DFT results

r2SCAN gives interstitial fluorine in amorphous gallium zinc oxide (Ga:Zn = 2:1) (net charge -1, twofold-coordinated fluoride, Ga–F = 1.91 Å, Zn–F = 1.96 Å) (remark: a learned potential made the glass) a highest harmonic wavenumber of the defect's atoms, with the host held of 459 cm-1 and a Bader charge of that F of -0.80 e.

r2SCAN predicts that one added water molecule (whole or as two hydroxyls) in amorphous In-Zn oxide (In:Zn = 2:1) (charge 0, as two hydroxyls, with O bonded to Zn at 1.99 Å, In at 2.29 Å, In at 2.33 Å, and O bonded to Zn at 1.94 Å, Zn at 2.06 Å, In at 2.37 Å) (remark: a learned potential made the glass) has a highest harmonic wavenumber of the defect's atoms, with the host held of 3696 cm-1 and a mean Bader charge of that O of -1.27 e.

r2SCAN gives interstitial F in amorphous In-Ga-Zn oxide (In:Ga:Zn = 3:1:1) (charge -1, as a fluoride ion, with F bonded to In at 2.15 Å, In at 2.27 Å, In at 2.38 Å) (remark: a learned potential made the glass) a highest harmonic wavenumber of the defect's atoms, with the host held of 403 cm-1 and a Bader charge of that F of -0.80 e.

r2SCAN predicts that chlorine substituting for oxygen in amorphous InGaZnO4 (charge +1, as a chloride ion, with Cl bonded to Ga at 2.33 Å, Zn at 2.41 Å, In at 2.63 Å) (remark: a learned potential made the glass) has a highest harmonic wavenumber of the defect's atoms, with the host held of 277 cm-1 and a Bader charge of that Cl of -0.66 e.

r2SCAN gives F_i defect in amorphous In-Ga-Zn oxide, cation ratio In:Ga:Zn = 3:2:1 (defect charge -1, fluoride anion with one Zn–F bond of 2.09 Å and two In–F bonds of 2.15 and 2.34 Å) (remark: a learned potential made the glass) a highest harmonic wavenumber of the defect's atoms, with the host held of 380 cm-1 and a Bader charge of that F of -0.79 e.

r2SCAN gives amorphous gallium zinc oxide (1:5 Ga:Zn) with one O replaced by F (defect charge +1, fluoride anion with one Ga–F bond of 1.86 Å and two Zn–F bonds of 2.14 and 2.39 Å) (remark: a learned potential made the glass) a highest harmonic wavenumber of the defect's atoms, with the host held of 447 cm-1 and a Bader charge of that F of -0.79 e.

r2SCAN gives an H2O impurity (one molecule, intact or as two OH) in amorphous 5:1:3 In-Ga-Zn oxide (charge 0, as two hydroxyls, with O bonded to Zn at 1.93 Å, In at 2.14 Å, and O bonded to In at 2.18 Å, Zn at 2.22 Å, In at 2.25 Å) (remark: a learned potential made the glass) a highest harmonic wavenumber of the defect's atoms, with the host held of 3451 cm-1 and a mean Bader charge of that O of -1.27 e.

r2SCAN predicts that N_O in amorphous In-Ga-Zn-O (In:Ga:Zn = 10:1:1) (charge -1, as a nitride ion, with N bonded to Ga at 1.84 Å, Zn at 1.95 Å, In at 2.21 Å, In at 2.33 Å) (remark: a learned potential made the glass) has a highest harmonic wavenumber of the defect's atoms, with the host held of 759 cm-1 and a Bader charge of that N of -1.55 e.